Calculated properties

* wurtzite GaN with 8.33% Lu on the cation sublattice, (0001) film at -1% biaxial strain, one quasi-random Ga44Lu4N48 cell, uniform polarization reversal through the layered hexagonal structure: PBEsol (remark: not checked against measurements) ΔEsw (switching barrier) 538.4 meV per formula unit, total energy change on polarization reversal with the dopant configuration frozen 0.0 meV per formula unit, c-axis spontaneous polarization, half the polarization change on switching 132.8 μC cm⁻²
* polar Pca21 ZrO2 containing 6.25 Sr atoms per 100 cation sites and 3.12 compensating vacancies per 100 O sites (dopants successively filling adjacent cation sheets normal to [001]), stress-free, Zr30Sr2O62 cell, lowest unconstrained path found for polarization reversal in 32 formula units: r2SCAN+rVV10 (remark: not checked against measurements) ΔEsw (switching barrier) 53.0 meV per formula unit
* Pca2₁ ZrO2 with 3.12% Ca on cation sites, compensated by vacancies on 1.56% of O sites, (001) film at +1% biaxial strain, one quasi-random Zr31CaO63 cell, uniform polarization reversal with oxygen crossing the cation planes, through Pbcm: r2SCAN (remark: not checked against measurements) ΔEsw (switching barrier) 149.9 meV per formula unit, total energy change on polarization reversal with the dopant configuration frozen 0.0 meV per formula unit, c-axis spontaneous polarization, half the polarization change on switching 68.1 μC cm⁻²
* polar orthorhombic (Pca21) HfO2 with Te on 3.12% of the cation sites, stress-free, one quasi-random Hf31TeO64 cell, lowest unconstrained path found for polarization reversal in 32 formula units: PBEsol (remark: not checked against measurements) ΔEsw (switching barrier) 62.5 meV per formula unit
* wurtzite GaN with 6.25% Zn and 2.08% Mo on the cation sublattice, stress-free, one quasi-random Ga44Zn3MoN48 cell, lowest unconstrained path found for polarization reversal in 48 formula units: LDA (remark: not checked against measurements) ΔEsw (switching barrier) 111.0 meV per formula unit
* wurtzite AlN with Y on 50% of the cation sites, stress-free, one quasi-random Al24Y24N48 cell, uniform polarization reversal through the layered hexagonal structure: LDA (remark: not checked against measurements) ΔEsw (switching barrier) 113.6 meV per formula unit, total energy change on polarization reversal with the dopant configuration frozen 9.4 meV per formula unit
* wurtzite AlN with 16.7% Mg and 8.33% Ta on the cation sublattice, (0001) film at +1% biaxial strain, one quasi-random Al36Mg8Ta4N48 cell, lowest unconstrained path found for polarization reversal in 48 formula units: LDA (remark: not checked against measurements) ΔEsw (switching barrier) 77.2 meV per formula unit
* wurtzite AlN with 16.7% Gd on the cation sublattice, (0001) film at -2% biaxial strain, one quasi-random Al40Gd8N48 cell, lowest unconstrained path found for polarization reversal in 48 formula units: r2SCAN+rVV10 (remark: not checked against measurements) ΔEsw (switching barrier) 73.0 meV per formula unit
* orthorhombic Pca2₁ HfO2, (001) film at -1% biaxial strain, lowest unconstrained path found for polarization reversal in 32 formula units: r2SCAN+rVV10 (remark: not checked against measurements) ΔEsw (switching barrier) 35.9 meV per formula unit
* w-ZnO, (0001) film at +1% biaxial strain, lowest unconstrained path found for polarization reversal in 48 formula units: r2SCAN (remark: not checked against measurements) ΔEsw (switching barrier) 58.9 meV per formula unit
* Pca2₁ ZrO2 with 3.12% Mg on cation sites, compensated by vacancies on 1.56% of O sites, (001) film at +2% biaxial strain, one quasi-random Zr31MgO63 cell, uniform polarization reversal with oxygen crossing the cation planes, through Pbcm: r2SCAN (remark: not checked against measurements) ΔEsw (switching barrier) 151.9 meV per formula unit, total energy change on polarization reversal with the dopant configuration frozen 0.0 meV per formula unit, c-axis spontaneous polarization, half the polarization change on switching 71.3 μC cm⁻²
* polar orthorhombic (Pca21) ZrO2 with Nb on 12.5% of the cation sites and compensating vacancies on 3.12% of the cation sites, stress-free, one quasi-random Zr27Nb4O64 cell, uniform polarization reversal with the polar and spacer layers swapping roles: PBEsol (remark: not checked against measurements) ΔEsw (switching barrier) 43.5 meV per formula unit, total energy change on polarization reversal with the dopant configuration frozen 9.5 meV per formula unit, c-axis spontaneous polarization, half the polarization change on switching 56.9 μC cm⁻²